Q: What does optB88-vdW give for HfZrGa2 [I-4m2]?
A: The density of states within about 0.2 eV of the Fermi level is 0.528 states/eV per atom.

Q: What does r²SCAN give for the (110) surface plane of tetragonal ThNiSi [I4₁md] (slab thickness = 7.1 Å)?
A: The density of states within about 0.2 eV of the Fermi level is 0.860 states/eV per atom.

Task: estimate the rVV10 result for a two-dimensional structure of trigonal Ag₂RhBr₆ [P3̄1m] (1L).
Answer: density of states within about 0.2 eV of the Fermi level 1.275 states/eV per atom

Q: What does r²SCAN give for the (100) surface plane of tetragonal MnNiP [P4/nmm] (slab thickness = 8.4 Å)?
A: The density of states within about 0.2 eV of the Fermi level is 0.554 states/eV per atom, the spin polarisation near the Fermi level is -4.02 % and the largest spin moment on one atom is 3.921 μB.

Q: What does LDA give for the (001) surface plane of γ-lithium iron dioxide (slab thickness = 8.1 Å)?
A: The density of states within about 0.2 eV of the Fermi level is 0.547 states/eV per atom, the spin polarisation near the Fermi level is -39.57 % and the largest spin moment on one atom is 3.450 μB.

Task: estimate the r²SCAN result for a (0001)-oriented slab of Ti₂W₃ (~9 Å slab cut parallel to {111} of the cubic parent structure, with Al occupying the outermost Ti sites).
Answer: density of states within about 0.2 eV of the Fermi level 0.995 states/eV per atom

Q: What does SG4 give for the (100) surface of ZrNi2Al5 [I4/mmm] (8.0 Å film)?
A: The density of states within about 0.2 eV of the Fermi level is 0.513 states/eV per atom.

Q: What does HSE06 give for the (10-11) surface of Ta2W3 [R-3m] (15.0 Å film)?
A: The density of states within about 0.2 eV of the Fermi level is 0.472 states/eV per atom.